Calculated properties

At the DFT (r2SCAN) level, monoclinic PtFePdNi (space group P2/m) shows a bulk modulus of 205 GPa.
At the DFT (r2SCAN) level, rhombohedral MnB$_2$ (space group R-3m) shows a density of 5.643 g/cm³, a mean distance to the nearest neighbour of 1.854 Å, a lattice constant a of 2.930 Å, a lattice constant c of 18.18 Å and a mean distance from the Mn site to its 10 nearest neighbours of 2.146 Å. In experiments on MnB2 (P6/mmm), the density is 5.344 g/cm³ (X-ray).
At the hybrid DFT (HSE06) level, tetragonal CsCuC$_2$ (space group P4/mmm) (in the RbCuC$_2$ lattice) shows a calculated band gap of 2.73 eV.
At the hybrid DFT (HSE06) level, rhombohedral MgZn$_5$Se$_6$ (space group R32) shows an onset of strong absorption (10 per μm) of 3.346 eV, a reflectance at 589 nm of 20.52 %, a refractive index at 589 nm of 2.654, an extinction coefficient at 589 nm of 0.063, a refractive index at 193 nm of 2.103 and an extinction coefficient at 193 nm of 2.039.
At the PBEsol+DMFT level, TaTiCo3Cu (space group R3m) shows a largest lasting moment of a d shell in the paramagnet of 0.259 μB, a largest instantaneous moment of a d shell of 1.627 μB and a mass enhancement of the quasiparticles of 1.380.
According to DFT (PBEsol), rhombohedral Co$_2$NiAl$_5$ (space group R-3m) (pressure: 3 GPa) has a net moment of 0.38 μB/atom.
At the r2SCAN+SOC level, rhombohedral BaHgZn$_2$ (space group R3m) (in the BaMgZn$_2$ lattice) shows a calculated band gap of 0.00 eV.
According to G0W0+BSE, monoclinic MgGaF$_5$ (space group C2/c) (biaxially strained by -3.6% in the (100) plane, cell otherwise fixed) has a binding energy of the lowest direct exciton of 1.935 eV, an energy of the lowest bright exciton of 9.280 eV and a refractive index at 589 nm with excitons of 1.413.
According to rVV10, trigonal Pt$_5$Se$_6$Te$_4$ (space group P-3m1) has a density of states within about 0.4 eV of the Fermi level of 0.395 states/eV per atom, a shear modulus (Hill average) of 30.78 GPa, a Young's modulus (Hill average) of 78.31 GPa, an elastic constant C11 of 148.9 GPa, an elastic constant C12 of 51.68 GPa and an elastic constant C13 of 37.92 GPa.
At the HLE17 level, In2Te (space group Cmcm) shows a density of states within about 0.2 eV of the Fermi level of 0.354 states/eV per atom.
At the r2SCAN+D3(BJ) level, C24H12B2N4S4 (space group P-1) (at 0.5 GPa) shows a longest distance from C to its first shell of neighbours of 1.432 Å and a change in volume of -3.947 %.
According to DFT (PBEsol), TaCoRh6 (space group P4/mmm) has a density of states within about 0.2 eV of the Fermi level of 1.029 states/eV per atom, a spin polarisation near the Fermi level of -21.51 % and a largest spin moment on one atom of 1.876 μB.
At the DFT (r2SCAN) level, O3-NaCoO$_2$ shows a volume of 9.3 Å³/atom.
According to vdW-DF-C09, monoclinic C$_{12}$H$_{20}$CoN$_2$O$_{12}$ (space group C2/m) has a largest spin moment on one atom of 2.651 μB.
According to DFT (r2SCAN), Ba4YSbS8 (space group Cmmm) has a volume of 28.8 Å³/atom.
According to DFT (r2SCAN), tetragonal Sc$_4$Pt$_3$Zn (space group P4/mmm) has a density of states within about 0.2 eV of the Fermi level of 0.471 states/eV per atom.